Calculated properties

Li<sub>5</sub>NBr<sub>2</sub> [Immm], substitutional Te impurity at the Br site (Te<sub>Br</sub>), on 1 of 8 sublattice sites by r²SCAN+D3(BJ) → net spin magnetic moment per cell 1 Bohr magnetons, maximum site-projected spin moment 0.206 Bohr magnetons
ordered Sr<sub>0.8</sub>Ca<sub>0.2</sub>O [I4/m], substitutional Na impurity at the Ca site (Na<sub>Ca</sub>), on 1 of 4 sublattice sites by TM (remark: doubtful: the moment doesn't fit the electron count, so bands are partly filled on this k-mesh) → net spin magnetic moment per cell 0.550 Bohr magnetons, maximum site-projected spin moment 0.039 Bohr magnetons
ordered In<sub>0.5</sub>Al<sub>0.5</sub>N [Pmn2<sub>1</sub>], neutral N self-interstitial (N<sub>i</sub>), 32-atom supercell by AM05 → net spin magnetic moment per cell 1 Bohr magnetons, maximum site-projected spin moment 0.370 Bohr magnetons
GaAl5Sb6 [Pmm2], neutral Ga-on-Sb antisite (site 1 of 4), 48-atom cell by DFT-r2SCAN (remark: doubtful) → net spin magnetic moment per cell 0.250 Bohr magnetons, maximum site-projected spin moment 0.043 Bohr magnetons
chalcopyrite magnesium silicon arsenide [I-42d], substitutional Co impurity at the Si site (Co<sub>Si</sub>), on 1 of 10 sublattice sites by N12 → net spin magnetic moment per cell 1 Bohr magnetons, maximum site-projected spin moment 0.641 Bohr magnetons
wurtzite indium arsenide [P6<sub>3</sub>mc], substitutional Ta impurity at the In site (Ta<sub>In</sub>), x_Ta = 12.5% by SCAN → net spin magnetic moment per cell 1.969 Bohr magnetons, maximum site-projected spin moment 1.103 Bohr magnetons
rock salt magnesium selenide, substitutional Ta impurity at the Mg site (Ta<sub>Mg</sub>), on 1 of 27 sublattice sites by DFT (LDA) (remark: doubtful: the moment doesn't fit the electron count, so bands are partly filled on this k-mesh) → net spin magnetic moment per cell 2.6 Bohr magnetons, maximum site-projected spin moment 1.424 Bohr magnetons
MgAl2Se4 [P-42m], P substituting for Se, 1 in 16 by AM05 → net spin magnetic moment per cell 0.998 Bohr magnetons, maximum site-projected spin moment 0.316 Bohr magnetons
Al8As7Sb [Cm], Pb substituting for Al (site 5 of 8), 1 in 16 by PBEsol+D3(BJ) (remark: doubtful) → net spin magnetic moment per cell 0.206 Bohr magnetons, maximum site-projected spin moment 0.022 Bohr magnetons
copper titanate (CuTiO<sub>3</sub>) [P-1], neutral Ti vacancy defect (Vac<sub>Ti</sub>), 30-atom supercell by r²SCAN+rVV10 → net spin magnetic moment per cell 0.000 Bohr magnetons, maximum site-projected spin moment 0.636 Bohr magnetons
Ga<sub>4</sub>Al<sub>4</sub>As<sub>7</sub>Sb [Cm], neutral As vacancy defect (Vac<sub>As</sub>) (site 3 of 7), 32-atom supercell by DFT-r2SCAN → net spin magnetic moment per cell 0.917 Bohr magnetons, maximum site-projected spin moment 0.117 Bohr magnetons
antimony selenoiodide (SbSeI) [P2<sub>1</sub>/c], substitutional Te impurity at the I site (Te<sub>I</sub>), on 1 of 12 sublattice sites by r²SCAN+D4 (remark: doubtful) → net spin magnetic moment per cell 1 Bohr magnetons, maximum site-projected spin moment 0.384 Bohr magnetons
strontium iron niobate (Sr<sub>2</sub>FeNbO<sub>6</sub>) [P2<sub>1</sub>/c], neutral Sr on the Nb site (Sr<sub>Nb</sub>), 40-atom supercell by SCAN+rVV10 (remark: not the ground state) → net spin magnetic moment per cell 17 Bohr magnetons
t-lanthanum vanadate, substitutional Ga impurity at the vanadium site (Ga<sub>V</sub>), on 1 of 6 sublattice sites by DFT-PBEsol → net spin magnetic moment per cell 2 Bohr magnetons, maximum site-projected spin moment 0.338 Bohr magnetons
FrICl2 [R-3m], selenium at the iodine position (Se_I), 1 in every 8 substituted by r²SCAN+D4 → net spin magnetic moment per cell 1 Bohr magnetons, maximum site-projected spin moment 0.473 Bohr magnetons
CuGa<sub>4</sub>AlTe<sub>8</sub> [P-42m], substitutional Si impurity at the Ga site (Si<sub>Ga</sub>), on 1 of 8 sublattice sites by DFT-r2SCAN (remark: doubtful) → net spin magnetic moment per cell 0.479 Bohr magnetons, maximum site-projected spin moment 0.059 Bohr magnetons
Cu<sub>2</sub>FeSiSe<sub>4</sub> [Fmm2], substitutional Ga impurity at the Si site (Ga<sub>Si</sub>), on 1 of 4 sublattice sites by DFT-PBEsol (remark: doubtful) → net spin magnetic moment per cell 0.095 Bohr magnetons, maximum site-projected spin moment 3.096 Bohr magnetons
CsNaPbF<sub>6</sub> [P312], neutral H interstitial defect (H<sub>i</sub>), 27-atom supercell by r²SCAN+rVV10 → net spin magnetic moment per cell 1 Bohr magnetons, maximum site-projected spin moment 0.172 Bohr magnetons
La3Fe2Sn7 [P2/m], Y substituting for La (next to 4 Fe and 10 Sn), 1 in 6 by WC (remark: doubtful) → net spin magnetic moment per cell 5.29 Bohr magnetons, maximum site-projected spin moment 1.425 Bohr magnetons
nickel perrhenate (NiRe<sub>2</sub>O<sub>8</sub>) [P-3m1], neutral O vacancy defect (Vac<sub>O</sub>) (1-fold site), 33-atom supercell by LDA+U → net spin magnetic moment per cell 6 Bohr magnetons, maximum site-projected spin moment 1.705 Bohr magnetons
Ba<sub>2</sub>ZrGeO<sub>6</sub> [Fm-3m], substitutional Ga impurity at the Ge site (Ga<sub>Ge</sub>), on 1 of 4 sublattice sites by DFT-PBEsol (remark: doubtful) → net spin magnetic moment per cell 0.283 Bohr magnetons, maximum site-projected spin moment 0.024 Bohr magnetons
3R-copper gallium oxide, substitutional Cr impurity at the Cu site (Cr<sub>Cu</sub>), x_Cr = 25% by OFR2 → net spin magnetic moment per cell 4.984 Bohr magnetons, maximum site-projected spin moment 3.957 Bohr magnetons
WO3 [P4/nmm], Hf substituting for W, 25% Hf by DFT-PBEsol (remark: doubtful: the cell isn't fully relaxed) → net spin magnetic moment per cell 0.157 Bohr magnetons, maximum site-projected spin moment 0.049 Bohr magnetons
rhombohedral potassium niobate [R3m], substitutional Mg impurity at the Nb site (Mg<sub>Nb</sub>), x_Mg = 25% by DFT (LDA) → net spin magnetic moment per cell 3 Bohr magnetons, maximum site-projected spin moment 0.455 Bohr magnetons
Cd<sub>2</sub>HfSnO<sub>6</sub> [R3], substitutional In impurity at the Sn site (In<sub>Sn</sub>), on 1 of 4 sublattice sites by optPBE-vdW (remark: doubtful: the moment doesn't fit the electron count, so bands are partly filled on this k-mesh) → net spin magnetic moment per cell 0.810 Bohr magnetons, maximum site-projected spin moment 0.048 Bohr magnetons
Te<sub>4</sub>O<sub>9</sub> [R-3], substitutional Hf impurity at the Te site (Hf<sub>Te</sub>) (6-fold site), on 1 of 16 sublattice sites by DFT (LDA) → net spin magnetic moment per cell 1.937 Bohr magnetons, maximum site-projected spin moment 0.091 Bohr magnetons
CsY<sub>2</sub>F<sub>7</sub> [Cmmm], neutral F vacancy defect (Vac<sub>F</sub>) (site 2 of 3), 40-atom supercell by r²SCAN+D3(BJ) → net spin magnetic moment per cell 1 Bohr magnetons, maximum site-projected spin moment 0.055 Bohr magnetons
aluminum oxide (Al<sub>2</sub>O<sub>3</sub>) [Pbcn], substitutional Ni impurity at the Al site (Ni<sub>Al</sub>), on 1 of 16 sublattice sites by mBEEF → net spin magnetic moment per cell 1 Bohr magnetons, maximum site-projected spin moment 0.828 Bohr magnetons
selenium dioxide (SeO<sub>2</sub>) [Pmc2<sub>1</sub>], substitutional P impurity at the Se site (P<sub>Se</sub>) (site 2 of 2), on 1 of 8 sublattice sites by rVV10 (remark: doubtful: the cell isn't fully relaxed) → net spin magnetic moment per cell 1 Bohr magnetons, maximum site-projected spin moment 0.145 Bohr magnetons
scandium oxyfluoride (ScOF) [Fddd], substitutional Mg impurity at the Sc site (Mg<sub>Sc</sub>), on 1 of 8 sublattice sites by AK13 → net spin magnetic moment per cell 1 Bohr magnetons, maximum site-projected spin moment 0.182 Bohr magnetons
silica (SiO<sub>2</sub>) [I-42d], substitutional Ga impurity at the Si site (Ga<sub>Si</sub>), on 1 of 16 sublattice sites by rev-vdW-DF2 → net spin magnetic moment per cell 1 Bohr magnetons, maximum site-projected spin moment 0.119 Bohr magnetons
Hf<sub>2</sub>GeSiO<sub>8</sub> [Cmm2], substitutional Er impurity at the Hf site (Er<sub>Hf</sub>) (site 1 of 2), on 1 of 8 sublattice sites by DFT-PBEsol → net spin magnetic moment per cell 3.926 Bohr magnetons, maximum site-projected spin moment 3.031 Bohr magnetons